DFT-r2SCAN predicts that YRhAs(210) in No. 62 has a work function Φ of 3.81 eV.
r2SCAN+rVV10 gives Pt₂Ga₃(01-11) in No. 164 a work function Φ of 4.53 eV.
DFT-PBE gives BaNiS₂(111) in No. 129 (no spin) a work function Φ of 3.95 eV.
r2SCAN+rVV10 predicts that RhPdAs(100) in No. 62 has a work function Φ of 4.78 eV.
DFT-r2SCAN predicts that BaPtSi(100) in No. 198 has a work function Φ of 2.90 eV.
DFT-r2SCAN gives AcNiGe₂(101) in No. 141 (no spin) a work function Φ of 3.14 eV.
r2SCAN+rVV10 predicts that LiBaPt₂Al₂(01-12) in No. 164 has a work function Φ of 3.46 eV.
DFT-PBE gives CsSr₄Ge₅(010) in No. 63 a work function Φ of 1.28 eV.
DFT-PBE predicts that the (110) surface of CrBe in P4/mmm (no spin) has a work function Φ of 4.10 eV.
DFT-PBE gives ThSi(010) in No. 63 a work function Φ of 2.71 eV.
DFT-r2SCAN gives the (013) surface of Th2Ru2Al in Immm a work function Φ of 3.28 eV.
DFT-r2SCAN predicts that ZrCuAu₂(331) in No. 225 has a work function Φ of 4.36 eV.